{"formula": "MgGa5", "sg": "R32", "xc": "DFT-LDA", "D(E) averaged from about 0.2 eV below to about 0.2 eV above E_F [states/eV per atom]": 0.348}
{"formula": "rhombohedral Au2Pd2SnSb", "sg": "R3m", "case": "on the lattice of Au2In2SnSb", "xc": "r²SCAN", "D(E) averaged from about 0.2 eV below to about 0.2 eV above E_F [states/eV per atom]": 0.470, "orientationally averaged unscreened plasma frequency [eV]": 4.140, "unscreened plasma energy in the basal plane [eV]": 4.507, "intraband plasma energy for polarisation parallel to the c axis [eV]": 3.285, "direction-averaged resistivity scaling figure of merit (ρ_0λ) [10⁻¹⁶ Ω m²]": 17.38, "product of resistivity and electron mean free path in the ab plane [10⁻¹⁶ Ω m²]": 15.16}